DFT results

Ti2CS (P63/mmc), (0001)-plane biaxial strain: +1%
functional: PBEsol
perpendicular strain ε⊥ along the (0001) normal: -0.584 %

α-GeTe (R3m), -2% biaxial strain in the (0001) plane
functional: r2SCAN
perpendicular strain ε⊥ along the (0001) normal: 2.647 %